Calculations on a (001) slab of CsI₄ [P2₁/c] (thickness t = 10.2 Å) with r2SCAN meta-GGA yield an E_vac − E_VBM of 5.75 eV.
Calculations on the (11-20) surface of SrAs [P-6m2] (12.0 Å film) with r2SCAN meta-GGA yield an electron affinity of 2.58 eV.
Calculations on a (110) slab of La₂AuGe [P4/mmm] (thickness t = 7.7 Å) with BLYP yield a DOS within ~0.2 eV of EF of 0.865 states/eV per atom.
Calculations on a (100) slab of Cd₄ZnSTe₄ [Imm2] (thickness t = 8.9 Å) with PBEsol+D3(BJ) (remark: doubtful: the cells may differ in a second way, such as a distortion that only some of them made, so their differences needn't come from the stated change) yield an electron affinity of 3.97 eV.
With DD-PBE0, we obtain for Rh at the Ti position in rhombohedral barium metatitanate (1 in every 7 substituted) a calculated largest eigenvalue gap in the neighborhood of the Fermi level of 1.604 eV, a calculated gap between the highest occupied and lowest unoccupied levels of 1.323 eV, a cell spin magnetic moment of 1 μ_B and a maximum local spin moment of 0.625 μ_B. When undoped BaTiO3 (perovskite, P4mm) is measured, the band gap is 3.3 eV (approximate).
Calculations on a neutral S vacancy (6-fold site) in a sheet of CaBi2S4 (28-atom cell, from the pure elements) with DFT (PBEsol) yield a ΔEf of 2.95 eV.
With r2SCAN meta-GGA, we obtain for W substituting for Mo (next to 2 Mo and 6 Ta) in Ta5Mo3 [Pmm2] (1 in 12) a lattice constant a of 3.216 Å, a b lattice parameter of 6.455 Å, a lattice constant c of 6.560 Å, an average distance from the dopant site to its 8 nearest neighbors of 2.777 Å and an atomic volume change ΔΩ/Ω0 of 0.055 %.
Calculations on a neutral Ti-on-Rh antisite (next to 4 Mg, 6 Rh and 4 Ti) in MgTi₂Rh₃ [P4/mmm] (24-atom supercell, referenced to the pure elements) with DFT (PBEsol) yield a ΔEf of 2.28 eV.
With MACE-MPA-0 (machine-learned potential), we obtain for Hf₅Pd₃ [P4/mmm] a Hill-averaged shear modulus GH of 50.29 GPa, an E_Hill of 135.1 GPa, a single-crystal elastic constant C11 of 214.5 GPa, a single-crystal elastic constant C12 of 88.69 GPa, a single-crystal elastic constant C13 of 129.8 GPa and a single-crystal elastic constant C33 of 171.1 GPa.
With r2SCAN meta-GGA, we obtain for CoVO4 [C2/m] a lattice constant a of 11.61 Å, a b lattice parameter of 3.658 Å, a lattice constant c of 6.260 Å, a mass density of 4.566 g/cm^3, a mean nearest-neighbour distance of 1.762 Å and an interaxial angle β in the conventional cell of 107.9 °.
Calculations on W₂MoSiC₄ [P3m1] with DFT-LDA yield a DOS within ~0.4 eV of EF of 0.520 states/eV per atom.
With DFT (PBEsol), we obtain for Cs3Na3As2 [R-3m] a ΔEf of -0.32 eV/atom.